Calculated properties

G0W0@ωB97X-D3(BJ)//ωB97X-D3(BJ) gives gaseous MoSF (name: fluorosulfidomolybdenum) (remark: not checked against measurements) a binding energy of occupied level 1, counted from the highest, with levels of like energy grouped of 8.8 eV, a binding energy of occupied level 2, counted from the highest, with levels of like energy grouped of 9.8 eV, a binding energy of occupied level 3, counted from the highest, with levels of like energy grouped of 9.9 eV, a binding energy of occupied level 4, counted from the highest, with levels of like energy grouped of 10.5 eV, a binding energy of occupied level 5, counted from the highest, with levels of like energy grouped of 10.8 eV and a binding energy of occupied level 6, counted from the highest, with levels of like energy grouped of 11.0 eV. G0W0@ωB97X-D3(BJ)//ωB97X-D3(BJ) predicts that gaseous GaMe3(NHMe2) (name: (dimethylamine)trimethylgallium) has a binding energy of occupied level 1, counted from the highest, with levels of like energy grouped of 9.0 eV. G0W0@ωB97X-D3(BJ)//ωB97X-D3(BJ) predicts that gaseous Ga(CH2SiMe3)Cl2 (name: dichloro(trimethylsilylmethyl)gallium) has a binding energy of occupied level 1, counted from the highest, with levels of like energy grouped of 10.4 eV. G0W0@ωB97X-D3(BJ)//ωB97X-D3(BJ) predicts that gaseous Pt(PMe3) (name: (trimethylphosphine)platinum) (remark: not checked against measurements) has a binding energy of occupied level 1, counted from the highest, with levels of like energy grouped of 7.1 eV, a binding energy of occupied level 2, counted from the highest, with levels of like energy grouped of 7.2 eV, a binding energy of occupied level 3, counted from the highest, with levels of like energy grouped of 8.2 eV, a binding energy of occupied level 4, counted from the highest, with levels of like energy grouped of 11.5 eV, a binding energy of occupied level 5, counted from the highest, with levels of like energy grouped of 12.2 eV and a binding energy of occupied level 6, counted from the highest, with levels of like energy grouped of 13.9 eV. G0W0@ωB97X-D3(BJ)//ωB97X-D3(BJ) gives gaseous In(SH)3 (name: tris(sulfanyl)indium) a binding energy of occupied level 1, counted from the highest, with levels of like energy grouped of 9.9 eV. G0W0@ωB97X-D3(BJ)//ωB97X-D3(BJ) gives gaseous Zr(OMe)2 (name: dimethoxozirconium) (remark: not checked against measurements; a ground state's spin is unsure; spin-contaminated) a binding energy of occupied level 1, counted from the highest, with levels of like energy grouped of 6.0 eV, a binding energy of occupied level 2, counted from the highest, with levels of like energy grouped of 10.8 eV, a binding energy of occupied level 3, counted from the highest, with levels of like energy grouped of 11.2 eV, a binding energy of occupied level 4, counted from the highest, with levels of like energy grouped of 14.8 eV, a binding energy of occupied level 5, counted from the highest, with levels of like energy grouped of 15.6 eV and a binding energy of occupied level 6, counted from the highest, with levels of like energy grouped of 15.6 eV. G0W0@ωB97X-D3(BJ)//ωB97X-D3(BJ) gives gaseous Ru(PhEt)(cod) (name: (1,5-cyclooctadiene)(ethylbenzene)ruthenium) (remark: not checked against measurements) a binding energy of occupied level 1, counted from the highest, with levels of like energy grouped of 6.7 eV, a binding energy of occupied level 2, counted from the highest, with levels of like energy grouped of 6.8 eV, a binding energy of occupied level 3, counted from the highest, with levels of like energy grouped of 7.3 eV, a binding energy of occupied level 4, counted from the highest, with levels of like energy grouped of 7.8 eV, a binding energy of occupied level 5, counted from the highest, with levels of like energy grouped of 8.7 eV and a binding energy of occupied level 6, counted from the highest, with levels of like energy grouped of 10.2 eV. G0W0@ωB97X-D3(BJ)//ωB97X-D3(BJ) predicts that gaseous SnMeBr2 (name: dibromo(methyl)tin) (remark: not checked against measurements) has a binding energy of occupied level 1, counted from the highest, with levels of like energy grouped of 8.7 eV, a binding energy of occupied level 2, counted from the highest, with levels of like energy grouped of 10.5 eV, a binding energy of occupied level 3, counted from the highest, with levels of like energy grouped of 10.7 eV, a binding energy of occupied level 4, counted from the highest, with levels of like energy grouped of 10.7 eV, a binding energy of occupied level 5, counted from the highest, with levels of like energy grouped of 11.0 eV and a binding energy of occupied level 6, counted from the highest, with levels of like energy grouped of 11.4 eV. G0W0@ωB97X-D3(BJ)//ωB97X-D3(BJ) predicts that gaseous ZrCp (name: (cyclopentadienyl)zirconium) (remark: not checked against measurements; a ground state's spin is unsure) has a binding energy of occupied level 1, counted from the highest, with levels of like energy grouped of 5.5 eV, a binding energy of occupied level 2, counted from the highest, with levels of like energy grouped of 5.8 eV, a binding energy of occupied level 3, counted from the highest, with levels of like energy grouped of 8.8 eV, a binding energy of occupied level 4, counted from the highest, with levels of like energy grouped of 9.2 eV, a binding energy of occupied level 5, counted from the highest, with levels of like energy grouped of 12.9 eV and a binding energy of occupied level 6, counted from the highest, with levels of like energy grouped of 13.0 eV. G0W0@ωB97X-D3(BJ)//ωB97X-D3(BJ) gives gaseous TeBr3 (name: tellurium tribromide) (remark: not checked against measurements) a binding energy of occupied level 1, counted from the highest, with levels of like energy grouped of 8.8 eV, a binding energy of occupied level 2, counted from the highest, with levels of like energy grouped of 9.9 eV, a binding energy of occupied level 3, counted from the highest, with levels of like energy grouped of 10.2 eV, a binding energy of occupied level 4, counted from the highest, with levels of like energy grouped of 10.5 eV, a binding energy of occupied level 5, counted from the highest, with levels of like energy grouped of 10.7 eV and a binding energy of occupied level 6, counted from the highest, with levels of like energy grouped of 10.9 eV. G0W0@ωB97X-D3(BJ)//ωB97X-D3(BJ) predicts that gaseous BrF4 (name: bromine tetrafluoride) (remark: not checked against measurements) has a binding energy of occupied level 1, counted from the highest, with levels of like energy grouped of 12.5 eV, a binding energy of occupied level 2, counted from the highest, with levels of like energy grouped of 13.7 eV, a binding energy of occupied level 3, counted from the highest, with levels of like energy grouped of 14.0 eV, a binding energy of occupied level 4, counted from the highest, with levels of like energy grouped of 15.0 eV, a binding energy of occupied level 5, counted from the highest, with levels of like energy grouped of 15.4 eV and a binding energy of occupied level 6, counted from the highest, with levels of like energy grouped of 15.9 eV. G0W0@ωB97X-D3(BJ)//ωB97X-D3(BJ) predicts that gaseous C6H5I (name: iodobenzene) has a binding energy of occupied level 1, counted from the highest, with levels of like energy grouped of 8.8 eV, a binding energy of occupied level 2, counted from the highest, with levels of like energy grouped of 9.6 eV, a binding energy of occupied level 3, counted from the highest, with levels of like energy grouped of 9.8 eV, a binding energy of occupied level 4, counted from the highest, with levels of like energy grouped of 10.6 eV, a binding energy of occupied level 5, counted from the highest, with levels of like energy grouped of 11.8 eV and a binding energy of occupied level 6, counted from the highest, with levels of like energy grouped of 12.7 eV.